(10-10)-oriented La2PtAs2 surface (space group P63/mmc), 3.8 Å thick film; r2SCAN+D3(BJ)-ATM+SOC; calculated bandgap: 0.15 eV